First-principles data

CrMnCoSi (F-43m), (110) surface, 4.0 Å film
functional: DFT-r2SCAN
workfunction: 4.06 eV

MgScNi (Cmcm), (001) surface, 9.4 Å film
functional: DFT-HSE06
workfunction: 3.42 eV

CrGe2F6 (P-1), sheet, 2 layers
functional: HISS
CBM effective mass: 2.02 m₀

AgCuAl6 (Fm-3m), neutral V_Ag, 32-atom cell
functional: DFT-HSE06
remark: doubtful
DOS within ~0.4 eV of EF: 0.329 states/eV per atom